{"compound": "trigonal Te", "space_group": "P3221", "system": "-2.25% biaxial strain in the (0001) plane", "method": "r²SCAN+rVV10", "lowest zone-center optical phonon frequency (negative if imaginary) [cm^-1]": 86.15}
{"compound": "Sn2ZnH6", "space_group": "I4/mmm", "method": "DFT (PBEsol)", "lowest zone-center optical phonon frequency (negative if imaginary) [cm^-1]": -265.4}
{"compound": "InGaNSb", "space_group": "P3m1", "method": "PET-OMat-S (machine-learned potential)", "lowest zone-center optical phonon frequency (negative if imaginary) [cm^-1]": 51.34}
{"compound": "BaMgTi2O6", "space_group": "Amm2", "method": "DFT (PBE)", "lowest zone-center optical phonon frequency (negative if imaginary) [cm^-1]": -68.86, "mean high-frequency relative permittivity": 4.997, "orientationally averaged refractive index in the long-wavelength limit": 2.235}
{"compound": "WMo2C3", "space_group": "P-6m2", "method": "PET-OMAD-S (machine-learned potential)", "lowest zone-center optical phonon frequency (negative if imaginary) [cm^-1]": 155.4}
{"compound": "ZrGeO4", "space_group": "Cmmm", "method": "rigid-ion Morse (force field)", "lowest zone-center optical phonon frequency (negative if imaginary) [cm^-1]": 137.3}
{"compound": "GeCO4", "space_group": "F-43m", "method": "DFT (r2SCAN)", "lowest zone-center optical phonon frequency (negative if imaginary) [cm^-1]": -253.6}
{"compound": "fluorite-type CoSi2", "space_group": "Fm-3m", "system": "-1% uniaxial strain along [111]", "method": "GFN1-xTB (tight binding)", "lowest zone-center optical phonon frequency (negative if imaginary) [cm^-1]": 310.6}
{"compound": "Sn3Si2GeO12", "space_group": "P2", "system": "at 2.5 GPa", "method": "DFT (r2SCAN)", "lowest zone-center optical phonon frequency (negative if imaginary) [cm^-1]": 59.54, "mean high-frequency relative permittivity": 3.235, "orientationally averaged refractive index in the long-wavelength limit": 1.799}
{"compound": "Cs2PbSnCl6", "space_group": "P4/mmm", "method": "DFT (PBEsol)", "lowest zone-center optical phonon frequency (negative if imaginary) [cm^-1]": -59.08}
{"compound": "ZnSiN2", "space_group": "P3m1", "method": "DFT (PBE)", "lowest zone-center optical phonon frequency (negative if imaginary) [cm^-1]": 164.1}
{"compound": "BaSi", "space_group": "Cmcm", "method": "DFT (PBE)", "lowest zone-center optical phonon frequency (negative if imaginary) [cm^-1]": 73.85}
{"compound": "CsNaCl2", "space_group": "R-3m", "system": "+3% biaxial strain in the (0001) plane", "method": "DFT (PBE)", "lowest zone-center optical phonon frequency (negative if imaginary) [cm^-1]": 67.26, "mean high-frequency relative permittivity": 2.468}
{"compound": "TiSiO4", "space_group": "Cmmm", "method": "DFT (PBE)", "lowest zone-center optical phonon frequency (negative if imaginary) [cm^-1]": 25.76}
{"compound": "ZrSiO4", "space_group": "F-43m", "system": "-1.5% biaxial strain in the (110) plane, other dimensions held", "method": "SevenNet-0 (machine-learned potential)", "lowest zone-center optical phonon frequency (negative if imaginary) [cm^-1]": -94.01}
{"compound": "Li6ZnO4", "space_group": "P4_2/nmc", "method": "PET-OMAD-S (machine-learned potential)", "lowest zone-center optical phonon frequency (negative if imaginary) [cm^-1]": 133.4}
{"compound": "PbGeO2", "space_group": "P4mm", "method": "rev-vdW-DF2", "lowest zone-center optical phonon frequency (negative if imaginary) [cm^-1]": 47.38}
{"compound": "Si3C5", "space_group": "P-43m", "method": "DFT (PBEsol)", "lowest zone-center optical phonon frequency (negative if imaginary) [cm^-1]": 374.0}
{"compound": "Ta3Mo4", "space_group": "C2/m", "method": "PET-OMAD-S (machine-learned potential)", "lowest zone-center optical phonon frequency (negative if imaginary) [cm^-1]": 102.6}
{"compound": "AlB2-type VB2", "space_group": "P6/mmm", "system": "+0.8% uniaxial strain along [1-100]", "method": "DFT (PBEsol)", "lowest zone-center optical phonon frequency (negative if imaginary) [cm^-1]": 475.2}
{"compound": "defect chalcopyrite CdIn2Te4", "space_group": "I-4", "method": "DFT-LDA", "lowest zone-center optical phonon frequency (negative if imaginary) [cm^-1]": 45.88}
{"compound": "Sr2HfPbO6", "space_group": "P4/mmm", "method": "SevenNet-0 (machine-learned potential)", "lowest zone-center optical phonon frequency (negative if imaginary) [cm^-1]": -88.66}
{"compound": "BiSbTe3", "space_group": "R3m", "method": "r²SCAN+D3(BJ)", "lowest zone-center optical phonon frequency (negative if imaginary) [cm^-1]": 42.98}
{"compound": "Ag2CuIn", "space_group": "Pmm2", "method": "DFT (PBEsol)", "lowest zone-center optical phonon frequency (negative if imaginary) [cm^-1]": 72.15}
{"compound": "hcp Pb", "method": "PET-OMAD-S (machine-learned potential)", "lowest zone-center optical phonon frequency (negative if imaginary) [cm^-1]": 20.99}
{"compound": "ordered Zr0.75Hf0.25O2", "space_group": "P-4m2", "system": "(001) plane strained biaxially by +2.25%", "method": "DFT (PBEsol)", "remark": "doubtful", "lowest zone-center optical phonon frequency (negative if imaginary) [cm^-1]": -58.53}
{"compound": "ordered HgS0.5Te0.5", "space_group": "P3m1", "system": "[0001] axis strained uniaxially by -1%", "method": "Stillinger-Weber (force field)", "lowest zone-center optical phonon frequency (negative if imaginary) [cm^-1]": 45.04}
{"compound": "TiTa", "space_group": "Cmmm", "method": "DFT (PBE)", "lowest zone-center optical phonon frequency (negative if imaginary) [cm^-1]": -31.72}
{"compound": "AlB3N2P2", "space_group": "Pmm2", "method": "GFN1-xTB (tight binding)", "lowest zone-center optical phonon frequency (negative if imaginary) [cm^-1]": -250.8}
{"compound": "cubic LaAlO3", "space_group": "Pm-3m", "method": "DFT (PBE)", "lowest zone-center optical phonon frequency (negative if imaginary) [cm^-1]": 140.8}
{"compound": "HfO2", "space_group": "P42/nmc", "system": "+2% biaxial strain in the (001) plane", "method": "DFT (PBE)", "remark": "doubtful", "lowest zone-center optical phonon frequency (negative if imaginary) [cm^-1]": -74.96}
{"compound": "BaAlSn", "space_group": "P-6m2", "system": "using the BaAlGe cell parameters", "method": "vdW-DF2", "lowest zone-center optical phonon frequency (negative if imaginary) [cm^-1]": -104.8}